Q: What does PBEsol on HSE06 geometries give for a H interstitial defect adjacent to a vacancy on the Ga sublattice (H_i–V_Ga) in zinc blende gallium arsenide (#216) (charge 0, spin 1, about Cs symmetry, nucleus: As with 4 Ga at 2.45 to 2.47 Å, 4.06 Å from the atom with the most spin, mean of 2 alike) (remark: the ground state is unsure; not a gapped ground state in this method)?
A: The ⁷⁵As NQCC is 8.29 MHz and the local spin population from Voronoi analysis is 0.046 electrons.